hexagonal NbSe$_2$ (niobium diselenide) [P6$_3$/mmc], bismuth substituting for niobium (Bi$_{\mathrm{Nb}}$) (site 2 of 2), 1 out of 12 by r²SCAN+SOC → mean density of states in a window of roughly ±0.4 eV centred on E$_F$ 0.552 states/eV per atom
trigonal CV$_2$ [P$\bar{3}$m1], phosphorus substituting for carbon (P$_{\mathrm{C}}$), 1 out of 9 by optPBE-vdW → mean density of states in a window of roughly ±0.4 eV centred on E$_F$ 0.672 states/eV per atom
Ni3C [R-3c], O substituting for C, 1 in 8 by DFT-r2SCAN → mean density of states in a window of roughly ±0.4 eV centred on E$_F$ 0.621 states/eV per atom
monoclinic BaAgF$_6$ [C2/m] by DFT-r2SCAN → mean density of states in a window of roughly ±0.4 eV centred on E$_F$ 0.403 states/eV per atom
Sc2Ni3Si [P63/mmc] by DFT (LDA) → mean density of states in a window of roughly ±0.4 eV centred on E$_F$ 0.626 states/eV per atom
CrNi7 [P-6m2] by DFT-HSE06 → mean density of states in a window of roughly ±0.4 eV centred on E$_F$ 0.391 states/eV per atom, DOS spin polarization near E$_F$ -16.65 %, maximum local spin moment 3.200 μB
rhombohedral Cr$_4$SbSe$_8$ [R$\bar{3}$m] by AM05 → mean density of states in a window of roughly ±0.4 eV centred on E$_F$ 0.472 states/eV per atom, DOS spin polarization near E$_F$ 87.38 %, maximum local spin moment 3.128 μB
Cu2Sb-type manganese aluminum germanide by rVV10 → mean density of states in a window of roughly ±0.4 eV centred on E$_F$ 0.491 states/eV per atom, DOS spin polarization near E$_F$ -19.89 %, maximum local spin moment 2.011 μB [measured: ordered moment 1.7 μB (Cu2Sb type, for Mn, M(I) site)]
tetragonal RhAl$_3$ [P4$_2$/mnm] by MS0 → mean density of states in a window of roughly ±0.4 eV centred on E$_F$ 0.214 states/eV per atom
hexagonal Tb$_2$NiAs$_2$ [P6$_3$/mmc], copper substituting for nickel (Cu$_{\mathrm{Ni}}$), 1 out of 6 by DFT-PBEsol → mean density of states in a window of roughly ±0.4 eV centred on E$_F$ 2.607 states/eV per atom, DOS spin polarization near E$_F$ -88.61 %, total magnetization of the cell 71.93 μB, maximum local spin moment 5.885 μB
monoclinic Ta$_6$Nb$_5$ [C2/m] by r²SCAN+SOC → mean density of states in a window of roughly ±0.4 eV centred on E$_F$ 1.309 states/eV per atom
orthorhombic NbCo$_3$Ni$_3$Al [Amm2], germanium substituting for aluminum (Ge$_{\mathrm{Al}}$), 1 out of 4 by DFT-r2SCAN → mean density of states in a window of roughly ±0.4 eV centred on E$_F$ 0.707 states/eV per atom, DOS spin polarization near E$_F$ -42.07 %, total magnetization of the cell 15.37 μB, maximum local spin moment 1.446 μB
tetragonal Zr$_4$N$_3$ [I4/mmm] by DFT-HSE06 → mean density of states in a window of roughly ±0.4 eV centred on E$_F$ 0.388 states/eV per atom
tetragonal Sr$_2$RhPtN [P4/mmm], oxygen substituting for nitrogen (O$_{\mathrm{N}}$), 16.7% O-doped by DFT-HSE06 → mean density of states in a window of roughly ±0.4 eV centred on E$_F$ 0.206 states/eV per atom
hexagonal niobium diboride by AM05 → mean density of states in a window of roughly ±0.4 eV centred on E$_F$ 0.331 states/eV per atom
trigonal Ba$_3$CaIr$_2$O$_9$ [P$\bar{3}$m1], neutral vacant oxygen site (Vac$_{\mathrm{O}}$) (next to 1 Ir), 30-atom simulation cell by DFT-HSE06 (remark: doubtful: the run may have ended in a false, metastable or unconverged electronic or spin state) → mean density of states in a window of roughly ±0.4 eV centred on E$_F$ 0.102 states/eV per atom
TiCr2 [Fd-3m], Hf substituting for Ti, 1 in 8 by DFT-r2SCAN → mean density of states in a window of roughly ±0.4 eV centred on E$_F$ 0.604 states/eV per atom
tetragonal Mg$_2$Rh$_5$NiB$_2$ [P4/mbm], neutral magnesium-on-nickel antisite defect (Mg$_{\mathrm{Ni}}$), 40-atom simulation cell by DFT-PBEsol → mean density of states in a window of roughly ±0.4 eV centred on E$_F$ 0.582 states/eV per atom, DOS spin polarization near E$_F$ -13.22 %, total magnetization of the cell 2.193 μB, maximum local spin moment 0.686 μB
triclinic Ni$_3$Sn$_4$ [P$\bar{1}$] by MS-PBEl → mean density of states in a window of roughly ±0.4 eV centred on E$_F$ 0.428 states/eV per atom
PoSe3 [Im-3m], Ag substituting for Po, 1 in 16 by optPBE-vdW (remark: doubtful: the k-mesh, or the interpolation on it, may be too coarse) → mean density of states in a window of roughly ±0.4 eV centred on E$_F$ 0.492 states/eV per atom
tetragonal Zr$_2$NbPt$_9$ [P4/mmm] by optPBE-vdW (remark: doubtful: the average over energy may be far from the value at the Fermi level itself, and can even change the other way) → mean density of states in a window of roughly ±0.4 eV centred on E$_F$ 0.703 states/eV per atom
tetragonal RuNi$_3$Al$_4$ [P4/mmm] by DFT-r2SCAN → mean density of states in a window of roughly ±0.4 eV centred on E$_F$ 0.416 states/eV per atom
tetragonal Ni$_6$CuAgAl$_4$ [I4/mmm] by DFT-HSE06 → mean density of states in a window of roughly ±0.4 eV centred on E$_F$ 0.322 states/eV per atom, polycrystalline shear modulus in the Voigt-Reuss-Hill approximation 63.25 GPa, isotropic Young's modulus in the Voigt–Reuss–Hill (VRH) scheme 167.3 GPa, Poisson's ratio ν$_H$ in the Hill approximation 0.323, polycrystalline longitudinal sound velocity 5.766 km s⁻¹, transverse acoustic velocity v$_T$ in polycrystalline form 2.952 km s⁻¹
ScZrRuIr [F-43m], W substituting for Sc, 1 in 8 by AM05 → mean density of states in a window of roughly ±0.4 eV centred on E$_F$ 0.621 states/eV per atom